{"compound": "regular Al-O bond near the interface of Al2O3 on cation-terminated In0.5Ga0.5As(001)", "system": "1.3 Å into the amorphous Al2O3 from interface 1, the upper cation-terminated (001) face of In0.5Ga0.5As against Al2O3, total charge 0, reaction: among the atoms of Al-O + HF, a step that breaks O-H, O-Al and O-Al and forms In-O and O-H", "method": "r2SCAN", "remark": "one path at one site in one model; a more direct path may be much lower; only H's modes are counted, with one too many at the saddle; not checked against measurements", "ZPE correction to the forward barrier (H) [eV]": -0.047, "ZPE correction to E_a,fwd with D in place of H [eV]": -0.033, "ZPE correction to the reverse activation energy (H) [eV]": -0.028, "zero-point shift of the backward barrier, ²H [eV]": -0.020, "zero-point vibrational energy (ZPVE) correction to the energy of reaction, with H [eV]": -0.018, "zero-point energy correction to the reaction energy, with deuterium [eV]": -0.013}
{"compound": "•Si≡N3 defect near the interface of Si3N4 on polar-face Al0.25Ga0.75N", "system": "1.0 Å into the amorphous Si3N4 from interface 2, the N face, (000-1), of Al0.25Ga0.75N against Si3N4, total charge 0, reaction: Si-H + HF → Si-F + H2", "method": "r2SCAN", "remark": "one path at one site in one model; only H's modes are counted; not checked against measurements", "ZPE correction to the forward barrier (H) [eV]": -0.091, "ZPE correction to E_a,fwd with D in place of H [eV]": -0.064, "ZPE correction to the reverse activation energy (H) [eV]": -0.029, "zero-point shift of the backward barrier, ²H [eV]": -0.020, "zero-point vibrational energy (ZPVE) correction to the energy of reaction, with H [eV]": -0.062, "zero-point energy correction to the reaction energy, with deuterium [eV]": -0.044}
{"compound": "a regular Ga-O bond near the interface of Al2SiO5 on GaN(0001)", "system": "0.1 Å into the amorphous Al2SiO5 from interface 1, the Ga face, (0001), of GaN against Al2SiO5, total charge 0, reaction: Ga-O + H2 → Ga-H + H-O", "method": "r2SCAN", "remark": "one path at one site in one model; the products have a lower arrangement; only H's modes are counted, with one too many at the saddle; not checked against measurements", "ZPE correction to the forward barrier (H) [eV]": 0.019, "ZPE correction to E_a,fwd with D in place of H [eV]": 0.013, "ZPE correction to the reverse activation energy (H) [eV]": -0.050, "zero-point shift of the backward barrier, ²H [eV]": -0.036, "zero-point vibrational energy (ZPVE) correction to the energy of reaction, with H [eV]": 0.069, "zero-point energy correction to the reaction energy, with deuterium [eV]": 0.049}
{"compound": "a Si dangling bond (backed by two Si and one O) near the interface of SiO2 on Si(001) (model 3)", "system": "0.7 Å into the Si from interface 2, total charge 0, reaction: Si-H + HF → Si-F + H2", "method": "r2SCAN", "remark": "one path at one site in one model; an end point may not be fully relaxed; the path dips below its end; the products have a lower arrangement; only H's modes are counted; not checked against measurements", "ZPE correction to the forward barrier (H) [eV]": -0.117, "ZPE correction to E_a,fwd with D in place of H [eV]": -0.083, "ZPE correction to the reverse activation energy (H) [eV]": -0.040, "zero-point shift of the backward barrier, ²H [eV]": -0.028, "zero-point vibrational energy (ZPVE) correction to the energy of reaction, with H [eV]": -0.077, "zero-point energy correction to the reaction energy, with deuterium [eV]": -0.055}
{"compound": "SiO2 on fully strained Si0.75Ge0.25(001) (a_∥ = a_Si)", "system": "Si dangling bond (backed by two Si and one Ge, a model of the Pb1 centre) near the interface, 1.0 Å into the Si0.75Ge0.25 from interface 1, total charge -1, reaction: Si-H → H in one of that atom's back bonds", "method": "r2SCAN", "remark": "one path at one site in one model; a carrier stays in the bands, so the reacting atoms have another charge; only H's modes are counted, with one too many at the saddle; the same calculation in HSE06 missed its lab check", "ZPE correction to the forward barrier (H) [eV]": -0.018, "ZPE correction to E_a,fwd with D in place of H [eV]": -0.013, "ZPE correction to the reverse activation energy (H) [eV]": -0.008, "zero-point shift of the backward barrier, ²H [eV]": -0.006, "zero-point vibrational energy (ZPVE) correction to the energy of reaction, with H [eV]": -0.010, "zero-point energy correction to the reaction energy, with deuterium [eV]": -0.007}
{"compound": "the reaction Ru(CH2CHCH2)2* → Ru(CH2CHCH2)(CH2CCH2)* + H* on Ru(0001)", "method": "rev-vdW-DF2", "zero-point vibrational energy correction to the forward reaction barrier [eV]": -0.14}
{"compound": "a C dangling bond (backed by three Si) near the interface of SiO2 on the polar faces of 4H-SiC", "system": "0.8 Å into the 4H-SiC from interface 2, the C face, (000-1), of 4H-SiC against SiO2, total charge 0, reaction: C-H + HF → C-F + H2", "method": "r2SCAN", "remark": "one path at one site in one model; an end point may not be fully relaxed; only H's modes are counted; not checked against measurements", "ZPE correction to the forward barrier (H) [eV]": -0.186, "ZPE correction to E_a,fwd with D in place of H [eV]": -0.131, "ZPE correction to the reverse activation energy (H) [eV]": 0.052, "zero-point shift of the backward barrier, ²H [eV]": 0.037, "zero-point vibrational energy (ZPVE) correction to the energy of reaction, with H [eV]": -0.237, "zero-point energy correction to the reaction energy, with deuterium [eV]": -0.168}